Q: What does r2SCAN+rVV10 give for a surface Si atom (bonded to O and 2 Si, and to O of the adsorbate; 1.4 Å below the adsorbate-free surface's top heavy atom) beside reacted benzaldehyde (inserted into a surface Si-Si bond) on OH/H-terminated Si(100)-(2×1) (one of each per dimer, all OH on the same side of the dimer row) (coverage 0.85 × 10¹⁴ cm⁻²) (remark: other products may be lower)?
A: The Si–O bond length is 1.65 Å, the shortest Si–Si bond length is 2.34 Å, the max. Si-Si bond distance is 2.36 Å and the bond length between surface Si and adsorbate O is 1.64 Å.

Task: estimate the r2SCAN+rVV10 result for a surface Si atom (bonded to O and 2 C, and to O of the adsorbate; 1.4 Å below the adsorbate-free surface's top heavy atom) beside reacted acetylacetone (enol) (turned into C6H11O2 (with CH3 from the slab, on Si)) on SiO2(101) (α-cristobalite, OSiMe3: 2.4 nm⁻², OH: 2.4 nm⁻²) (coverage 0.61 × 10¹⁴ cm⁻²) (remark: one of several forms of this termination; other products may be lower).
Answer: Si–O bond length 1.65 Å, Si–C bond length 1.85 Å and bond length between surface Si and adsorbate O 1.64 Å